DFT results

The copper–zinc complex (Cu_i–Zn_Al) in alpha-alumina [R-3c] (charge state 0) was studied in r²SCAN (remark: such values missed their lab check, which had only other elements), where its initial-state Al 2p binding-energy shift from the perfect crystal (one atom 0.2 Å from the defect's centre) equals -0.08 eV and its initial-state Al 2p binding-energy shift from the perfect crystal (one atom 4.7 Å from the defect's centre) equals 0.29 eV.